| formula | space group | method | result |
|---|---|---|---|
| Y2PdTe3 | Pnma | r2SCAN+rVV10 | hole effective mass along the b axis 0.27 m₀; hole effective mass along a 0.56 m₀; c-axis hole effective mass 6.7 m₀ |
| ZrRhPdZn | I-4m2 | r2SCAN meta-GGA | wavelength of the dip in R(λ) 420 nm; reflectivity at the bottom of the spectral dip 47 % |